Q: What does SCAN give for rhombohedral Al4Sb3As (R3m) (remark: doubtful: it includes the strain energy of another functional's geometry)?
A: The formation enthalpy is -0.27 eV per atom.

Task: estimate the DFT (PBEsol) result for orthorhombic HfZrV2N4 (Cmmm) (remark: not the ground state).
Answer: formation enthalpy -1.41 eV per atom